{"formula": "(101) surface of α-cristobalite SiO2 with 4.9 Q³ silanols/nm²", "case": "band of the O-H stretch of hydrogen-bonded OH bonded to Si (the 2nd highest in wavenumber of 4 such; one mode per cell) at the reacting site before the step Si-O-H* + HfCl4 → Si-O-HfCl3* + HCl (earlier: SiCl4 binds at O-H and loses Cl as HCl, then H2O replaces the grafted group's Cl with OH, releasing HCl (three times)), 1.6 nm² surface cell", "xc": "DFT-PBEsol", "remark": "such values missed their lab check in r2SCAN+rVV10", "harmonic wavenumber [cm-1]": 3317}